Calculated properties

Crystal; Symmetry; Case; Theory; Remark; Result
clean m-ZrO2(-111); -; "surface Zr atom (bonded to 5 O, and to O of the adsorbate; 1.0 Å below the adsorbate-free surface's top heavy atom) beside reacted tBuOH (split into C4H9O (on Zr) and H (on O)), coverage 0.75 per nm²"; r2SCAN ΔSCF on r2SCAN+rVV10 geometries; "its lab check passed, but had no case like this; its calibration, in a metal, may not carry over; other products may be lower; less sure for a transition metal in a compound"; Zr 3d5/2 core-level binding energy (CLBE, from the surface's pre-adsorption vacuum level, aligned to one measured peak) 186.59 eV
aqueous Si(CH3)(OH)2-NHSiH3 + H2F3⁻ reaction (Si–N cleavage, SiCN cluster model); -; 3 further explicit waters, etchant at 1 mol/L, an alternative to the lowest path found, associative path; ωB97M-V/SMD//B3LYP-D4; "this method missed its lab check; ωB97M-V's Si-N barriers are far below those from measured etch rates"; free energy of activation ΔG_act (25 °C, max. rise from reactants or any prior minimum) 62.3 kJ mol⁻¹
amorphous ternary oxide containing gallium and zinc in a mole ratio of 1 to 5; -; "O atom (neighbours Ga at 1.84 Å (which has 4 O), Zn at 1.90 Å (3 O), Zn at 1.95 Å (4 O); 2.86 Å from the defect) at an O vacancy (charge 0; the missing O was bonded to 4 Zn; nearest metals Zn at 1.6 Å, Zn at 1.7 Å, Zn at 1.7 Å, Zn at 2.0 Å and Zn at 3.1 Å), 1 eV broadening, energy scale calibrated to ZnO's measured peak"; r2SCAN with half a core hole; "such values missed their lab check; a learned potential made the glass"; "photon energy at which the O K-edge absorption cross section first reaches 0.25 Mb 531.49 eV; spectral centroid E_c of the oxygen K-edge absorption in the range 528 to 548 eV 539.01 eV; 1st peak energy in O K-XANES (of 3 peaks) 536.6 eV; hν at the 2nd of 3 O K-edge absorption maxima 538.8 eV; E_peak (O K-edge absorption, peak 3 of 3) 542.7 eV"
amorphous In-Zn oxide (In:Zn = 2:1); -; In atom (bonded to 5 O at 2.12 to 2.25 Å), defect-free, quenched sample 4; LAK on r2SCAN geometries; "such values missed their lab check, which had only other elements; a learned potential made the glass"; C_Q(¹¹⁵In) 190 MHz
β-Si3N4(0001) surface with 6.0 Si-H and 6.0 NH groups per nm²; -; etch step (*N)2(*NH)SiH + HF(g) + H2O(g) → (*N)(*NH)SiHF + *NH + H2O(g) (HF breaking the Si-N back bond (to *N), with H2O as the proton's relay), 1.50 nm² cell; r2SCAN+rVV10; -; "E_HOMO − E_vac of the slab before reaction -5.15 eV; E_LUMO − E_vac of the slab before reaction -0.63 eV; top of the slab's occupied states relative to vacuum at the end of the step, with any evolved gas removed -5.21 eV; E_LUMO − E_vac of the slab (after the step, any gaseous product desorbed) -0.69 eV"
thermal ALD of Mo on Mo(111) from MoO2(acac)2, then SiH4; -; doses: 10 Pa for 2 s then 100 Pa for 10 s, with 5 s purges, acac: acetylacetonate; a mean-field microkinetic model on optB88-vdW//rev-vdW-DF2 (worse than guessing on published processes); "this model missed its lab check; the precursor already loosens a ligand as it lands; the model has no sink for the precursor's carbon, so any that stays limits growth; no growth of Mo, with solid SiC favoured; that may be false, as this functional puts deposition too far uphill"; "net growth per cycle (GPC) of Mo at 300 °C 0.00 atoms/nm²; net growth per cycle (GPC) of Mo at 400 °C 0.00 atoms/nm²"
diffusion of the Al self-interstitial along the coincidence interface of NiAl(110) with Ta-terminated WC-type TaN(0001); -; matched at 13:20 surface cells, rotated by 16.1°, TaN strained by 1.5% and -0.6%; RPBE; "the same calculation in r2SCAN missed its lab check; an idealized interface; the defect's lowest form includes an antisite, and might come apart"; E_seg relative to the same defect in bulk NiAl (negative = bound) -3.33 eV
cubic tantalum; Im-3m; N_i center, most stable site, N next to 6 Ta; r²SCAN; -; "lowest of the three local vibrational mode energies of N (host atoms fixed) 57 meV; N vibrational energy ħω (middle of three modes, frozen host lattice) 57 meV; ħω_max of the three N modes (fixed host) 94 meV"